DFT results

Compound & Space group & Method & Result \\
\hline
Re₃Si₄ & No. 139 & HSE06 & lowest zone-center optical phonon frequency (negative if imaginary) 60.23 cm^-1 \\
ilmenite SnCdO₃ & - & LDA & lowest zone-center optical phonon frequency (negative if imaginary) 114.2 cm^-1 \\
MoPt2Au2 & P-3m1 & HSE06 & lowest zone-center optical phonon frequency (negative if imaginary) 31.89 cm^-1 \\
CuTa₂ & No. 139 & PET-OMat-S (machine-learned potential) & mean atomic volume 16.2 Å^3/atom \\